Computed values

According to DFT (PBEsol), TaCo2Al (space group P4/mmm, No. 123) ((100)-layered antiferromagnetic order) has a total magnetic moment per atom of 0.0 Bohr magnetons per atom. Experimentally, TaCo2Al (L2_1, Fm-3m) has a saturation moment per atom of 0.375 μB.
According to WC, hcp Ti (+2.4% (0001) biaxial strain) has an electronic DOS in a window of about ±0.2 eV centered on the Fermi energy of 1.092 states/eV per atom and a mean Fermi velocity ⟨v_F⟩ of 2.663 10⁵ m/s.
At the DFT (PBE) level, Li2MgSi2O6 (space group R-3, No. 148) (at 3 GPa) shows a volume change of -5.877 %.
According to DFT (PBEsol), Zn2SnO4 (space group Pbam) has an atomic volume of 12 Å³/atom.
According to DFT-LDA, Cr3PdN (space group Pm-3m, No. 221) (remark: doubtful) has an electronic DOS in a window of about ±0.2 eV centered on the Fermi energy of 1.371 states/eV per atom.
At the WC level, Hf3SnO8 (space group P2/m) (at 3 GPa) shows a hole effective mass (harmonic mean over directions) of 1.738 m_0.
At the DFT (r2SCAN) level, NaBiHf2O6 (space group P4mm, No. 99) shows a formation energy of -2.9 eV atom⁻¹.
At the PBE+D3(BJ) level, GaB7N6P2 (space group Cm) (at 1.5 GPa) shows a lattice parameter a of 25.78 Å, a b of 2.725 Å, a lattice constant c of 4.791 Å, a density ρ of 2.887 g/cm^3, an average nearest-neighbor distance of 1.535 Å and an average of the 3 shortest interatomic distances from the Ga site of 1.762 Å.
At the DFT (PBE) level, beta-tridymite SiO2 (space group P63/mmc) (at 4 GPa) (remark: doubtful) shows a hole effective mass (harmonic mean over directions) of 1.469 m_0.
According to LAK, EuSrHfZrO6 (space group F-43m, No. 216) has a total magnetic moment per atom of 0.7 Bohr magnetons per atom.
According to PBE+D3(BJ), ordered Cd0.5Mg0.5Te (space group P3m1, No. 156) (-0.8% (0001) biaxial strain) has an atomic volume of 33 Å³/atom.
According to DFT (PBE), 2H-ScCuO2 (remark: without LO-TO splitting) has a maximum zone-center phonon frequency (no LO-TO splitting) of 711 cm⁻¹.
At the DFT (r2SCAN) level, WTiO4 (space group Pmn21, No. 31) (+2% (001) biaxial strain) shows an electronic DOS in a window of about ±0.4 eV centered on the Fermi energy of 0.432 states/eV per atom, an E(ε) − E(0) of 7.517 meV/atom and a mean in-plane normal stress in the tension-positive convention of 5.700 GPa.
According to DFT-LDA, TaWAs2Cl2 (space group P-6m2, No. 187) has a theoretical VBM–CBM gap of 0.0 eV.
According to DFT (PBE), ordered Sn0.125Si0.375Ge0.5 (space group I-42m, No. 121) (shear strain of +2.4% between the [001] and [110] directions) has an E(ε) − E(0) of 2.465 meV/atom and a shear stress of 1.379 GPa.
According to revPBE, VAlO3 (space group R-3) (-1.5% biaxial strain in the (0001) plane) has a spin polarization ratio near the Fermi energy of 99.84 % and a largest atomic spin magnetic moment of 1.753 μB.
According to rSCAN, fcc Ag has a bulk elastic modulus of 106 GPa. When Ag (Fm-3m) is measured, the bulk modulus is 101 GPa.
At the DFT (PBE) level, ordered Cd0.2Zn0.8Se (space group I-4m2, No. 119) (under biaxial strain of +2.4% in the (001) plane, other dimensions fixed) shows a hole effective mass (harmonic mean over directions) of 0.187 m_0, an E(ε) − E(0) of 9.127 meV/atom and a mean in-plane normal stress in the tension-positive convention of 2.531 GPa.
According to DFT (PBE), CuAu-I ordered In0.5Ga0.5As (space group P-4m2, No. 115) (remark: doubtful) has a G_H of 29.01 GPa, a Young's modulus E in the Hill approximation of 74.06 GPa, a Poisson's ratio (Hill) of 0.276, an estimated Vickers hardness (empirical correlation) of 4.381 GPa, a v_L (polycrystal) of 4.243 km s⁻¹ and a speed of sound (shear waves, polycrystal) of 2.359 km s⁻¹.
At the DFT (PBE) level, cubic GaAs shows a lattice parameter a of 5.742 Å, a density ρ of 5.074 g/cm^3 and an average nearest-neighbor distance of 2.487 Å. Experimentally, it has a = 5.64 Å (298 K) and a density of 5.32 g/cm³ (zincblende, 300 K).
According to AM05, Pt5HgP (space group P4/mmm) (+3.6% biaxial strain in the (001) plane) has an electronic DOS in a window of about ±0.2 eV centered on the Fermi energy of 0.654 states/eV per atom.
At the DFT (PBEsol) level, InGa2AsSb2 (space group I-4m2, No. 119) shows an elastic stiffness c44 of 34.22 GPa, a Poisson's ratio (Hill) of 0.278, an estimated Vickers hardness (empirical correlation) of 4.100 GPa, a v_L (polycrystal) of 3.982 km s⁻¹, a speed of sound (shear waves, polycrystal) of 2.208 km s⁻¹ and an elastic-constant Debye temperature T_D of 239.8 K.
According to DFT (PBE), Ta3Co8Al (space group R3m, No. 160) (at 5 GPa) has a lattice parameter a of 4.702 Å, a lattice constant c of 23.04 Å, a density ρ of 11.76 g/cm^3, an average nearest-neighbor distance of 2.463 Å, a smallest first-neighbour distance of cobalt of 2.333 Å and a distance from Co to its farthest first-shell neighbor of 2.371 Å.
At the MACE-MPA-0+D3(BJ) (machine-learned potential) level, Hf2NbTiO8 (space group I-42m) shows an atomic volume of 11 Å³/atom.